DFT results

harmonic transition-state theory on RPBE//rev-vdW-DF2 run on CH3CH2OH* → CH3CHOH* + H* on Mo(110) already carrying 1.8 × 10¹⁴ CH2CHCHCH2/cm², periodic surface cell of 1.12 square nanometres finished: lg(k_fwd/s⁻¹) at 200 °C = 5.7, lg(k_fwd/s⁻¹) at 300 °C = 6.9, lg(k_fwd/s⁻¹) at 400 °C = 7.8, lg(k_rev/s⁻¹) at 300 °C, site-normalised, unit coverages = 4.6
PBEsol with a finer k-mesh on r2SCAN+rVV10 geometries run on shorted thin-film capacitor of wurtzite-structured Al0.67Sc0.33N(0001) with Al-terminated RuAl(001) as top and bottom electrodes, 8-cation-layer monodomain film, minority cations ordered in zigzag chains, sharp interfaces, CsCl-structure RuAl electrodes strained to the film lattice (remark: the same calculation in HSE06 missed its lab check; the electrode is strained by up to 5.5%) finished: EC − EF at the interface that the polarisation points away from = 0.55 eV, Schottky barrier for electrons ΦBn (P toward the contact) = 0.61 eV, hole Schottky barrier height with polarization pointing away from the interface = 2.27 eV, Schottky barrier for holes ΦBp (P toward the contact) = 2.20 eV
r2SCAN+rVV10 run on hexagonal BN, Ir_B (remark: this charge state isn't settled) finished: nearest-neighbour Ir–N distance, charge state -2 = 2.03 Å, displacement of Ir from the lattice site in charge state -2 = 1.04 Å
LAK on r2SCAN geometries run on amorphous form of In2O3, O atom (bonded to 3 In; 3.75 Å from the defect) at interstitial H (charge -1; as H on metal; nearest metals In at 1.8 Å, In at 2.3 Å, In at 2.5 Å, In at 2.5 Å and In at 3.2 Å) (remark: such values missed their lab check; a learned potential made the glass; usually not the lowest form at this charge) finished: ¹⁷O quadrupole coupling constant (C_Q) = 4.05 MHz
scalar-relativistic PBE0 run on calcium–antimony neutral-atom pair in isolation, lowest unrestricted SCF solution located (remark: unlike r2SCAN's) finished: number of unpaired electrons (nα − nβ) at r = 0.25 Å = 3
HISS run on near-interface trivalent germanium (two Ge back bonds, one O back bond), GeO2 on Ge(001), 0.9 Å into the Ge from interface 1, total charge 0, reaction: Ge-H + H2O → Ge-OH + H2 (remark: one path at one site in one model; an end point may not be fully relaxed; more than one step, with one saddle converged; the path dips below its start; not checked against measurements) finished: ETS − EIS = 1.23 eV
ωB97X-D3(BJ) run on gaseous Bi(NH2)3, name: triamidobismuth finished: ZPE correction = 2.070 eV
HSE06-D3(BJ)//r2SCAN+rVV10 run on fluorinated (-111) surface of monoclinic HfO2 with 18.3 F atoms per nm², ligand transfer F* + BCl3 → Cl* + BFCl2, which hands Cl to a top Hf atom (originally bonded to 5 F and 3 O), in-plane supercell area: 1.31 nm2 (remark: not checked against measurements; a surface atom is also pulled from its site; the starting site has a lower form; the surface is metastable, as it has a lower form) finished: ΔE from separated reactants to adsorbed products, prior to desorption = -0.37 eV
DD-r2SCAN run on zinc blende Si0.5Ge0.5 (F-43m, No. 216), V_Si-H_i complex, atomically ordered alloy, global-minimum geometry for each charge state q (remark: not checked against measurements) finished: transition level ε(+1/0) measured from the VBM = 0.10 eV, d(ET − EV)/dp, +1/0 level = -21 meV/GPa, ∂(E_CBM − ε(+1/0))/∂P = 4 meV/GPa
r2SCAN+rVV10//rev-vdW-DF2 run on surface reaction CH2CH_ads → CH2C_ads + H_ads on NiSi(111), Ni/Si termination (remark: not checked against measurements) finished: ΔEr (each adsorbed species calculated separately) = 0.36 eV
scalar-relativistic Hartree-Fock run on sulfur–rhenium neutral-atom pair in isolation, ΔE = E_pair − ΣE_atom, lowest electronic state identified (remark: not checked against measurements) finished: potential energy of interaction with the atoms 0.6 Å apart = 913.3 eV, potential energy of interaction with the atoms 0.7 Å apart = 541.7 eV, potential energy of interaction with the atoms 0.8 Å apart = 333.3 eV, potential energy of interaction with the atoms 0.9 Å apart = 207.5 eV
transition-state theory on r2SCAN+rVV10 run on amorphous SiO2 with 4.1 OH per nm², MoCl5 adsorbed on a full inhibitor layer of dichlorodimethylsilane (bound by SiMe2Cl2 + H* → SiC2H6Cl* + HCl; 2.8 per nm²), less one molecule per cell,, 1.45 nm² cell, gas at 10 Pa (remark: not checked against measurements; one patch of a glass that a learned potential made; the slab has a lower form; with estimated vibrations) finished: log10 θeq of the intact molecule at 400 °C, neglecting reactions = -8.6
DFT (r2SCAN) run on amorphous In-Ga-Zn-O (In:Ga:Zn = 3:1:1), In atom (bonded to 5 O; to 6 O without the defect; 2.45 Å from the defect) at an O vacancy (charge 0; the missing O was bonded to 3 In and 1 Ga; nearest metals In at 2.1 Å, In at 2.1 Å, Ga at 2.2 Å, In at 2.4 Å and In at 2.6 Å) (remark: such values missed their lab check, which had only other elements; a learned potential made the glass; it may ionize in a larger cell) finished: ¹¹⁵In NMR quadrupolar coupling parameter C_Q = 182 MHz, asymmetry parameter of the nuclear quadrupole interaction = 0.83
ωB97M-V//r2SCAN+rVV10 run on pristine α-Al2O3(0001), ligand transfer O* + MoF6 → O-MoF5* + F*, which hands F to a top Al atom (originally bonded to 3 O), in-plane supercell area: 1.37 nm2 (remark: not checked against measurements; other bonds change too) finished: reverse activation barrier, Ea,rev = 2.04 eV
ωB97M-V/SMD//B3LYP-D4 run on aqueous-phase acidic Si–F hydrolysis with H3O⁺ in a SiH2(SiH3)–F cluster representing silicon after halogen etching, plus 3 explicit H2O, etchant conc. 1 M, proceeding associatively (remark: this method missed its lab check; probably too high, as the hydronium must stay beside the bond) finished: ΔG(separated reactants → reactant complex) at 25 °C = 35.4 kJ/mol, ΔGIM relative to the sum of the isolated reactants (adduct intermediate, T = 25 °C) = 46.1 kJ/mol, Gibbs energy of the Si–F cleavage/H-transfer transition state TS2 at 25 °C relative to the reactants at infinite separation = 72.3 kJ/mol, product-complex free energy at 25 °C, referenced to the free reactants = 68.9 kJ/mol
PBE0-D3(BJ)//ωB97X-D3(BJ) run on the gas-phase abstraction Si(CH3)3(N(CH3)2) + H → Si(CH3)3(N(CH2)(CH3)) + H2 (remark: the same calculation in ωB97M-V missed its lab check on activation energies) finished: enthalpic barrier at 298 K from infinitely separated reactants along the doublet reaction path = -5.3 kJ/mol